Computed values

MgV2O5 (Cmcm, no. 63) by PBE+U → maximum spin magnetic moment on a single atom 1.060 μB
K3Mn2Cl7 (I4/mmm, no. 139) by GGA-PBE → maximum spin magnetic moment on a single atom 4.339 μB